Simulation summary

α-Al2O3 in R-3c, Hf–H defect pair (Hf_Al–H_i), +1 charge state, S = 1/2, symmetry close to C1 by PBEsol on HSE06 geometries (remark: this charge is never the stable one) → integrated spin density summed over all Al sites 0.02 electrons, integrated spin density summed over all H sites 0.52 electrons, integrated spin density summed over all Hf sites 0.09 electrons, integrated spin density summed over all O sites 0.37 electrons
wurtzite AlN, Hf–H defect pair (Hf_Al–H_i), q = +1, S = 1/2, approximate Cs symmetry by r2SCAN on HSE06 geometries (remark: this charge is never the stable one) → integrated spin density summed over all Al sites 0.06 electrons, integrated spin density summed over all H sites 0.48 electrons, integrated spin density summed over all Hf sites 0.02 electrons, integrated spin density summed over all N sites 0.44 electrons